When cubic intermetallic W2CrFe [Fm-3m] is calculated with DFT-LDA, the near-Fermi-level density of states (DOS, window half-width ≈ 0.2 eV) is 0.856 states/eV per atom, the spin polarisation near the Fermi level is 36.84 % and the maximum local spin moment is 1.385 μB.
When orthorhombic Ga3AlPAs3 [Amm2] (-0.75% biaxial strain in the (001) plane) is calculated with HSE, the longest Ga–neighbour distance in the first coordination sphere is 2.459 Å and the out-of-plane strain normal to (001) is 0.654 %.
We ran PET-OMAD-S (machine-learned potential) on triclinic intermetallic BaSr2Ga3 [P-1] and found that its Hill shear modulus is 24.56 GPa, its modulus of elasticity (Hill average) is 56.27 GPa, its ω_max(Γ) of the simulation cell is 227.4 cm⁻¹, its formation energy referenced to the R-3m phases of BaGa and SrGa is -0.662 meV atom⁻¹, its isotropic Poisson ratio (VRH) is 0.146 and its aggregate compressional wave velocity VP is 3.784 km s⁻¹.
When hexagonal potassium aluminum oxide KAlO2 [P6_3/mmc] is calculated with r²SCAN, the calculated minimum direct band gap is 5.409 eV.
When B2NSb [I-42d] is calculated with GGA-PBEsol, the V/N is 10.8 Å^3/atom.
When tetragonal intermetallic Nb2Ru3In [P4/mmm] is calculated with GGA-PBEsol, the formation energy per atom is -0.23 eV per atom.
We ran optB88-vdW on trigonal cobalt indium germanide Co2In2Ge [P-3m1] and found that its V/N is 16.4 Å^3/atom.
When monoclinic barium indium oxide Ba2In2O5 [C2/m] is calculated with AM05, the conduction-band effective mass is 0.30 m₀.
When rhombohedral silver lithium tin bromide AgLiSn2Br6 [R3] is calculated with GGA-PBEsol (remark: without LO-TO splitting), the maximum zone-center phonon frequency (no LO-TO splitting) is 216 cm⁻¹.
When monoclinic intermetallic VNi [P2_1/m] (+0.8% uniaxial strain along [010]) is calculated with r²SCAN, the longest V–neighbour distance in the first coordination sphere is 2.760 Å and the average transverse strain is -0.202 %.
We ran SevenNet-0 (machine-learned potential) on tetragonal cobalt palladium silicide Co2PdSi2 [P4/mbm] (remark: without LO-TO splitting) and found that its maximum zone-center phonon frequency (no LO-TO splitting) is 383 cm⁻¹.
We ran r2SCAN+SOC on tetragonal intermetallic Cu5AuIn2 [I4/mmm] and found that its V/N is 14.6 Å^3/atom.